First-principles data

Within vdW-DF3-opt2, Sr6Pb12(OH)4S15Br2 (Cm) is found to have a mass per unit volume of 5.94 g/cm3 and a ΔE vs. competing phases of 25 meV per atom.
NaLiCaI4 (P2/m) was studied in r²SCAN, where its mass per unit volume equals 3.84 g/cm3, its ΔE vs. competing phases equals 12 meV per atom and its E_coh per atom equals 3.00 eV atom⁻¹.